PBE predicts that Ni13Sc2Ca3 (R-3m, no. 166) has a volume per atom of 14.1 A^3/atom.
HSE06 predicts that SnAs2O7 (P63/m, no. 176) has a volume per atom of 15.7 A^3/atom.